Simulation summary

Ru2SrAs2 [I4/mmm, no. 139] (-3% strain applied along the [100] axis) was studied in PBEsol, where its softest optical mode frequency at q = 0 (negative if unstable) equals 100.5 1/cm.

Within MACE-MPA-0 (machine-learned potential), NbHf3O8 [I-42m, no. 121] is found to have a softest optical mode frequency at q = 0 (negative if unstable) of 78.08 1/cm.